| compound | space group | case | functional | energy relative to the unstrained cell [meV/atom] | mean in-plane stress, positive in tension [GPa] |
|---|---|---|---|---|---|
| Mo4CrSi3 | I4/mcm | +0.5% biaxial strain in the (100) plane | MACE-MPA-0 (machine-learned potential) | 0.884 | 2.051 |
| GeSe2 | No. 43 | under biaxial strain of +1.2% in the (100) plane | DFT-r2SCAN | 0.643 | 0.361 |